| Compound | Symmetry | System | Theory | Theoretical Eg^dir [eV] |
|---|---|---|---|---|
| C₅H₁₂N₂S | No. 14 | at a pressure of 0.5 GPa | GW (G0W0 from PBEsol) | 6.453 |
| Cd3Hg3Se5Te | P3m1 | - | r2SCAN0 | 0.732 |
| lutetium scandium oxide | No. 160 | at the lattice parameters of GaScO₃ | GGA-PBEsol | 3.280 |
| SnSbSe | No. 52 | at the lattice parameters of SnAsSe | rev-vdW-DF2 | 0.676 |